DFT results

Task: estimate the r2SCAN+rVV10 result for the reaction H2S(g) → S(surface) + H2(g) on S-adsorbed TiN(100) (θ = 1.4 S/nm², initially adsorbate-free surface) (in-plane supercell area: 0.71 nm2) (remark: not checked against measurements; a rebuilt layer, which a real surface needn't reach).
Answer: ΔE_r averaged over coverage from 0 to this value -0.95 eV

Q: What does transition-state theory on RPBE with rev-vdW-DF2's prefactor give for a single Sb atom adsorbed on the pristine β-Mo2N(001) surface (remark: the same calculation in r2SCAN+rVV10 missed its lab check on barriers)?
A: The rate constant k_hop(25 °C) per path, easiest direction is 7.1e-16 s⁻¹, the rate constant k_hop(100 °C) per path, easiest direction is 2.7e-10 s⁻¹, the rate constant k_hop(250 °C) per path, easiest direction is 0.00062 s⁻¹ and the rate constant k_hop(400 °C) per path, easiest direction is 2.1 s⁻¹.

Q: What does r²SCAN give for a Zn atom (bonded to 4 O at 1.91 to 2.11 Å) (the higher in coupling of 2 such) in amorphous Ga-Zn mixed oxide with a molar Ga-to-Zn ratio of 1:2 (undefected host, quenched structure no. 5) (remark: such values missed their lab check; a learned potential made the glass)?
A: The C_Q (e²qQ/h) of ⁶⁷Zn is 19.3 MHz and the η (EFG) is 0.49.

Q: What does r2SCAN+rVV10//rev-vdW-DF2 give for the elementary step Ta(CH3O)4(NH)(ad) → Ta(CH3O)3(NH)(ad) + CH3O(ad) on ε-TaN(10-11) terminated by N atoms (remark: the same calculation in rev-vdW-DF2 missed its lab check; the barrier may be too low, as DFT didn't follow the whole path)?
A: The activation energy from the adsorbed reactant is 0.15 eV.

Q: What does rev-vdW-DF2 give for SiH2Cl2 adsorbed on Ru/Si-terminated CsCl-type RuSi(110) precovered with 7.2 Cl per nm² (0.97 nm² cell) (remark: a rough estimate, and no saddle)?
A: The molecular penetration barrier of the covering layer, gas-phase reference is 0.16 eV.

Task: estimate the DD-PBE0 on r2SCAN geometries result for interstitially incorporated Y in amorphous LaAlO3 (mean of per-cell minimum-energy sites) (remark: not checked against measurements; a learned potential made the glass; charge or spin leaves the guest in some cells).
Answer: E(3+/2+) - E_VBM 4.55 eV

Q: What does r2SCAN+rVV10 give for the band of the Ga-O stretch of OH bonded to Ga (the higher in wavenumber of 2 such; one mode per cell) at the reacting site before the step O-H* + Si(OEt)4 → O-Si(OEt)3* + EtOH on amorphous InGaZnO4 with 6.9 OH per nm² (1.2 nm² cell) (remark: such values missed their lab check in r2SCAN+rVV10; one small patch, and a learned potential made the glass)?
A: The harmonic wavenumber is 683 cm-1 and the harmonic band position after H → D exchange is 668 cm-1.

Q: What does r2SCAN on r2SCAN+rVV10 geometries give for a C atom (bonded to O and 2 C, and to O of the surface) of intact adsorbed acetone on hydroxylated monoclinic ZrO2 (-111) facet with 4.5 μ-OH groups per nm² (adsorbate coverage of 0.75 per nm²) (remark: a bond of the surface opens)?
A: The net Bader charge of the carbon atom in the ground state is 1.06 e, the Q_Bader of C (final state, incl. core-hole charge) is -0.06 e and the change in adsorbate Bader electron population from the ground state to the core-hole state (overestimates electron transfer) is 0.60.

Q: What does HSE give for iron incorporated on the aluminum sublattice (FeAl) in rhombohedral LaAlO3 (total magnetization (μB): 5 for q = 0, 4 for q = -1) (remark: such energies were too low in their lab check)?
A: The vertical emission energy for radiative electron capture at charge state 0 is 0.78 eV, the vertical defect-to-conduction-band transition energy, initial charge -1 is 2.80 eV, the vertical transition energy for radiative hole capture, initial charge state -1 is 2.66 eV and the vertical optical transition energy for hole ionization at q = 0 is 4.68 eV.

Task: estimate the transition-state theory on ωB97M-V//r2SCAN+rVV10 result for the reaction O-H* + Si2Cl6 → O-Si(SiCl3)Cl2* + HCl (first ligand exchange; SiCl3 = trichlorosilyl) on Ge(100)-(2×1) with one OH and one H per dimer, all OH on the same side of the dimer row (1.28 nm² simulation cell) (remark: r2SCAN+rVV10 missed its lab check on barriers; a barrierless path may exist; a lower path may exist).
Answer: base-10 logarithm of the per-site rate (s⁻¹, per free site) of barrier crossing from the gas at 1 Torr and 300 °C 3.7, base-10 logarithm of the per-site rate (s⁻¹, per free site) of barrier crossing from the gas at 1 Torr and 400 °C 3.1, log10(k/s⁻¹) from the adsorbed state at 100 °C 7.6, log10(k/s⁻¹) from the adsorbed state at 200 °C 8.5, log10(k/s⁻¹) from the adsorbed state at 300 °C 9.2 and log10(k/s⁻¹) from the adsorbed state at 400 °C 9.6

Task: estimate the HISS result for a silicon vacancy close to the Si(001)/HfO2 interface (4.6 Å into the Si from interface 2, the lower (001) face of Si against HfO2, at a site bonded to 4 Si) (remark: one site in one model; shallow levels aren't counted; a nearby site is lower; a lower state of another sort isn't counted; the defect moves or rebonds away from this site).
Answer: stable charge state q for E_F = E_V (Si) 1 e and equilibrium charge state at E_F = E_C in Si -2 e

Task: estimate the GGA-PBEsol result for a single adatom of Cu on Ta(110) with one quarter of its top-layer sites taken by Cr (remark: the added element's arrangement is assumed).
Answer: nearest-neighbour distance to Cr at the preferred adsorption site 2.38 Å, z_ad − z_top(clean) at the lowest-energy site 1.67 Å, q_Bader at the most stable adsorption site -0.42 e and magnitude of the Hirshfeld atomic spin population N↑ − N↓ of the adatom at the minimum-energy site 0.00 Bohr magnetons

Q: What does r2SCAN+rVV10 give for the band of the symmetric C-H stretch of CH2 bonded to C and Ru (one mode per cell) at the reacting site after the step Pt(MeCp)Me3 → C9H15Pt* + H* (Pt(MeCp)Me3 dissociates at a C-H bond of the ring's methyl) on Ru(0001) with no preadsorbed species (slab model with a cell area of 1.0 nm²) (remark: not checked against measurements; the product may have lower forms)?
A: The surface-normal component of the infrared intensity per cell is 1.7 km/mol.

Task: estimate the r²SCAN result for an In atom (bonded to 5 O; 3.70 Å from the defect) at an O vacancy (charge +2; the missing O was bonded to 2 In and 2 Ga; nearest metals Ga at 2.3 Å, Ga at 2.3 Å, In at 2.4 Å, In at 2.4 Å and In at 3.6 Å) in amorphous In-Ga oxide (In:Ga = 2:1) (remark: such values missed their lab check, which had only other elements; a learned potential made the glass; the sign means little, as η is near 1).
Answer: ¹¹⁵In nuclear quadrupole coupling constant (C_Q) -270 MHz and η (EFG) 0.92

Q: What does HSE06 on r2SCAN geometries give for an O atom (neighbours Ga at 1.93 Å (which has 4 O), Zn at 1.98 Å (4 O), In at 2.27 Å (5 O), In at 2.31 Å (6 O); 2.77 Å from the defect) at an O vacancy (charge +2; the missing O was bonded to 2 In, 1 Ga and 1 Zn; nearest metals In at 1.9 Å, Ga at 2.0 Å, In at 2.6 Å, In at 2.9 Å and Zn at 3.2 Å) in a-InGaZnO (In:Ga:Zn = 3:1:2) (remark: such values missed their lab check; a learned potential made the glass; includes a lasting rearrangement of the glass)?
A: The electric quadrupole coupling constant C_Q of the O-17 nucleus is 3.22 MHz and the η (EFG) is 0.19.

Q: What does r²SCAN give for a lithium–silver defect pair (Li_i–Ag_Zn) in wurtzite ZnO (space group #186) (charge 0, Cs symmetry, local vibrational mode: the 3rd highest of 6, in a phonon gap) (remark: its lab check passed, but had no case like this)?
A: The harmonic wavenumber is 367 cm-1.

Q: What does rev-vdW-DF2 give for interstitial C in the subsurface of Si/Ti-terminated Ti5Si3(0001) (2.1 carbon atoms per nm², in the most stable of the sites lying up to 2.15 Å under the surface)?
A: The maximum displacement of the host atoms is 0.12 Å and the host-lattice distortion energy E_dist is 0.15 eV.

Q: What does HSE give for a titanium–lutetium defect pair (TiHf–LuHf) in monoclinic HfO2 (space group #14) (spin-1 center in the +1 charge state, symmetry close to C1)?
A: The sum of Hf atomic spin populations is -0.06 electrons, the sum of Lu atomic spin populations is 0.00 electrons, the sum of O atomic spin populations is 2.10 electrons and the sum of Ti atomic spin populations is -0.04 electrons.

Task: estimate the r²SCAN result for C on Si's site next to C on Si's site in β-Si3N4 (space group P63/m) (in its lowest form at each charge) (remark: the pair may not be bound; not checked against measurements).
Answer: lowest principal value of the force dipole tensor at defect charge q = 0 (positive when it dilates the crystal) -23.5 eV, middle principal value of the elastic dipole tensor P_ij at q = 0 (positive = expands the crystal) -16.2 eV and largest eigenvalue of the defect force-dipole tensor at charge 0 (positive when the defect expands the lattice) -7.8 eV

Task: estimate the r²SCAN result for a vacancy–fluorine defect pair (VO–FO) in α-quartz SiO2 (space group #154) (total magnetization (μB): 0 for q = +1, 1 for q = 0) (remark: one vibration describes it poorly; such values missed their lab check).
Answer: Huang–Rhys factor S for relaxation in charge state +1 from the geometry of charge state 0 40, effective harmonic phonon energy of the q = +1 potential energy curve in the +1/0 configuration coordinate diagram 45 meV, Huang–Rhys factor S for relaxation in charge state 0 from the geometry of charge state +1 60, effective harmonic phonon energy of the q = 0 potential energy curve in the +1/0 configuration coordinate diagram 36 meV and emission bandwidth at 0 K for hole capture by a center of charge 0 0.61 eV

Task: estimate the r2SCAN+rVV10 result for the etch step CCl4(g) → CCl3 (on 1 Ru) + Cl (on 1 Ru), where the CCl3 is held only through its Cl, with no bond from its C to the surface (CCl4 breaking its C-Cl bond) on clean RuAl(110) (in-plane supercell area: 1.00 nm2) (remark: not checked against measurements; its electronic state is in doubt; r2SCAN+rVV10's magnetism here may be an artefact).
Answer: relative energy of the most energetically favourable product found for the same dissociation (separated reactants taken as zero, bonding possibly unlike that in the equation) -3.01 eV

Q: What does PBEsol (partly with r2SCAN force constants) + T-matrix and Boltzmann transport give for palladium incorporated on the gallium sublattice (PdGa) in wurtzite GaN (space group #186) (neutral charge state, spin moment 3 μ_B, defect density 1×10²⁰ cm⁻³, orientationally averaged) (remark: the same calculation in r2SCAN missed its lab check; leaves out scattering by the defect's spin or reorientation)?
A: The phonon thermal conductivity at 300 K with the defect's mass mismatch but unchanged force constants is 174 W/(m·K) and the κ_lat at 300 K with the defect modeled as a pure force-constant perturbation is 138 W/(m·K).

Task: estimate the HSE result for a zirconium–calcium defect pair (ZrAl–CaAl) in alpha-Al2O3 (space group #167) (charge -1, spin 1/2, about C3 symmetry, nucleus: Zr with 6 O at 2.07 to 2.14 Å, part of the defect and with the most spin) (remark: hardly checked against measurements for such a metal; much of the isotropic part may be the PAW potential's error; the isotropic part is numerically unsure by about 3 MHz; the orbital term is left out, and may be large; the isotropic part lacks core polarization).
Answer: isotropic component of the ⁹¹Zr hyperfine tensor 68.5 MHz

Task: estimate the RPBE//r2SCAN+rVV10 result for the etch step *OH + *OH → *O + H2O(g) (H2O forming from OH and a neighbouring OH; once the site has reacted with 2 HF) on GeO2(110) (rutile, P4_2/mnm, clean surface) (lateral cell size: 1.07 nm²) (remark: not checked against measurements; a better way to the gas may need less; sensitive to the slab's thickness).
Answer: E_des of the gaseous product 1.01 eV

Task: estimate the ωB97M-V/SMD//B3LYP-D4 with no outer waters result for [VOF(OH)2(H2O)]⁻ in aqueous solution (distorted trigonal bipyramidal, doublet).
Answer: unpaired spin population on the V atom 1.07

Task: estimate the r2SCAN+rVV10//rev-vdW-DF2 result for the reaction AlH(CH3)2* → AlH(CH3)* + CH3* on Al-terminated θ-CuAl2(001) precovered with 2.2 dmap per nm² (1.83 nm² cell, dmap: 1-dimethylamino-2-propoxide) (remark: the same calculation in rev-vdW-DF2 missed its lab check on clean surfaces' barriers; the surface itself rearranges; the layer rearranges into a higher form than its reference, and a lower one may exist; it binds differently on the clean surface; the clean surface's cell may differ in width).
Answer: E_TS(covered) − E_TS(clean), both relative to the gas phase 0.90 eV

Q: What does PBEsol on r2SCAN geometries give for vacancy-mediated hafnium diffusion in TiSi (space group #62) (Ti-site substitution plus Ti vacancy, b < c < a cell convention) (remark: the same calculation in r2SCAN missed its lab check)?
A: The diffusion activation energy at constant vacancy concentration is 3.50 eV.

Q: What does LAK on r2SCAN geometries give for an In atom (neighbours O at 2.02, 2.27, 2.27 and 2.30 Å; H at 1.77 Å; nearest metal In at 3.01 Å; 1.77 Å from the defect) at an O vacancy holding one H (charge -1; as H on metal; the missing O was bonded to 3 In and 1 Zn; nearest metals In at 1.8 Å, In at 2.3 Å, Zn at 2.7 Å, In at 3.7 Å and In at 3.8 Å) in amorphous In-Zn mixed oxide with a molar In-to-Zn ratio of 2:1 (remark: such values missed their lab check, which had only other elements; a learned potential made the glass; it may ionize in a larger cell; metals trap two of the electrons, and in HSE06 such forms are almost never as stable as charge +1)?
A: The ¹¹⁵In nuclear quadrupole coupling constant (C_Q) is -431 MHz and the η (EFG) is 0.29.

Q: What does HSE06 on r2SCAN geometries give for an In atom (bonded to 6 O; 3.61 Å from the defect) at interstitial H (charge -1; as H on metal; nearest metals Zn at 1.8 Å, In at 2.0 Å, In at 3.3 Å, In at 3.3 Å and In at 3.4 Å) in amorphous In-Zn mixed oxide with a molar In-to-Zn ratio of 5:1 (remark: such values missed their lab check, which had only other elements; a learned potential made the glass; usually not the lowest form at this charge)?
A: The ¹¹⁵In nuclear quadrupole coupling constant (C_Q) is -201 MHz.

Task: estimate the RPBE//rev-vdW-DF2 result for CHC(a) → C2(a) + H(a) on the Al-terminated (10-11) face of Ni2Al3 (remark: not checked against measurements).
Answer: reaction energy relative to isolated adsorbed species, without coadsorbate interactions 0.44 eV

Task: estimate the LAK on r2SCAN geometries result for an O atom (bonded to 3 In and 1 Zn; 2.68 Å from the defect) at an O vacancy (charge 0; the missing O was bonded to 3 In and 1 Zn; nearest metals Zn at 1.5 Å, In at 2.1 Å, In at 2.1 Å, In at 2.6 Å and In at 3.5 Å) in a-InGaZnO (In:Ga:Zn = 2:1:1) (remark: such values missed their lab check; a learned potential made the glass; it may ionize in a larger cell).
Answer: electric quadrupole coupling constant C_Q of the O-17 nucleus 1.46 MHz

Task: estimate the r2SCAN + one-dimensional multiphonon theory with HSE06 coupling result for C on As's site next to a vacancy of As in zinc-blende GaAs (space group F-43m) (net spin 0 μB at charge +2 and 1 μB at charge +1) (remark: one charge is never the lowest (negative U); such values missed their lab check badly, and real capture can be far faster).
Answer: direct multiphonon-emission cross section for valence-band hole capture at 300 K, q = +1 3.5e-17 cm²